First-principles data

According to Boltzmann equation in r2SCAN+rVV10, SnGeSe<sub>2</sub> [R3m, rhombohedral] (temperature: 300) has a mean κ<sub>lat</sub> at T = 300 K obtained by solving the phonon Boltzmann equation with r2SCAN force constants of 1.26 W/(m·K), a r2SCAN BTE phonon thermal conductivity κ<sub>ph</sub> in the direction of poorest heat conduction at 300 K of 1.01 W/(m·K), a r2SCAN Boltzmann-transport lattice thermal conductivity anisotropy (highest/lowest direction) at 300 K of 1.37, an average relative linewidth ⟨Γ/ω⟩ at 300 K from the r2SCAN phonon Boltzmann equation of 6.51 % and an off-diagonal share of the lattice thermal conductivity at 300 K from r2SCAN Boltzmann transport of 18.70 %.
According to G0W0 from r2SCAN (with r2SCAN's spin-orbit coupling added), GaAlP2 [P-4m2] has a computed direct bandgap E<sub>g</sub>,dir (G0W0 with SOC) of 2.55 eV and a lowest direct bandgap relative to the fundamental bandgap (one-shot GW with spin-orbit interaction) of 0.09 eV.
According to DD-RSH-CAM with spin-orbit coupling, brownmillerite Sr<sub>2</sub>ScGaO<sub>5</sub> has a computed band gap E<sub>g</sub> of 6.0 eV.
At the DFT-PBEsol level, La<sub>4</sub>Ti<sub>3</sub>O<sub>12</sub> [R-3, rhombohedral] shows an electronic contribution to the dielectric constant of 6.10, a lowest optical phonon frequency ω<sub>opt</sub>(Γ) of 83 cm-1, a highest Γ-point phonon frequency including LO–TO splitting of 747 cm-1 and a mean polar phonon frequency of 133 cm-1.
According to DFT (r2SCAN), ScZr<sub>3</sub>MoTc<sub>7</sub> [P3m1, trigonal] (spin-orbit: if heavy) has a logarithmic average phonon frequency ω<sub>log</sub> in r2SCAN, including any spin-orbit correction of 13.4 meV, a clean-limit London penetration depth (r2SCAN, with any spin-orbit correction) of 85 nm, a coherence length ξ of the defect-free superconductor of 8 nm, a relative width of the superconducting gap distribution on the Fermi surface in r2SCAN, with any spin-orbit coupling correction of 35 % and an electron–phonon coupling constant times mean square phonon energy (r2SCAN, including any spin–orbit correction) of 406 meV².
At the Boltzmann equation in PET-OMat, on a structure that the potential relaxed and DFT didn't level, vanadium(II) fluoride [Pnma, orthorhombic] (temperature: 300) shows a wave-like tunneling fraction of κ<sub>L</sub> at 300 K from the Boltzmann transport equation with a machine learning potential of 4.00 %, a Γ<sub>4ph</sub>/Γ<sub>total</sub> of heat-carrying modes (300 K, BTE, ML potential) of 9.0 %, a Λ<sub>50</sub> at 300 K (phonon BTE, MLIP) of 24.6 nm, a MLIP lattice thermal conductivity in the a direction at 300 K from the phonon BTE of 7.01 W/(m·K), a MLIP-BTE κ<sub>l</sub> ∥ b at 300 K of 5.74 W/(m·K) and a c-axis lattice thermal conductivity at 300 K from the Boltzmann transport equation with a machine-learned potential of 21.80 W/(m·K).
At the DFT-PBEsol level, Sc<sub>3</sub>SnN(110) [Pm-3m, cubic] shows a workfunction of 2.8 eV.
At the DFT (r2SCAN) level, Ca<sub>3</sub>As<sub>2</sub>O<sub>6</sub> [R-3, rhombohedral] shows a κ<sub>lat</sub> along the highest-conductivity axis (T = 300 K, r²SCAN) of 4.51 W/(m·K).
At the DFT (r2SCAN) level, ZnGaON(11-20) [P3m1, trigonal] shows a valence band maximum below the vacuum level of 5.9 eV.
At the DD-r2SCANH level, scandium carbodiimide [R-3c, rhombohedral] shows a computed band gap E<sub>g</sub> of 5.5 eV.
According to DFT (r2SCAN), the (101) surface of Hf2Al3 [Fdd2] has a specific surface energy of 1.9 J/m2.
According to DFT (r2SCAN), Zn2HfZrN4 [Pmc21] has a ρ of 7.05 g/cc and a crystal binding energy relative to isolated atoms of 5.37 eV/atom.
At the DFT (r2SCAN) level, ScAl3Se6 [P-31c] shows a magnetic moment of 0.0 μ_B/atom.
According to DD-r2SCANH with spin-orbit coupling, BaSiO3 [P-1] has an offset of the lowest direct gap above the band gap computed with DD-r²SCANH of 0.00 eV.
At the DFT (r2SCAN) level, YZrN<sub>2</sub> [R-3m, rhombohedral] shows a signed spin polarisation of the current (majority +, minority −) of 0.00 %, a smallest principal plasma frequency of 5.93 eV, an ω<sub>p</sub> (maximum over directions) of 6.37 eV, a ρλ of 12.2 10⁻¹⁶ Ω m², a ρλ along the best axis of 11.0 10⁻¹⁶ Ω m² and a ρ<sub>0λ</sub> along the worst transport axis of 12.9 10⁻¹⁶ Ω m².
At the r2SCAN+U level, Tl<sub>2</sub>CuAsO<sub>4</sub> [P2<sub>1</sub>/c, monoclinic] shows a modulus of elasticity in shear of 10 GPa and a Young's modulus (Y) of 27 GPa.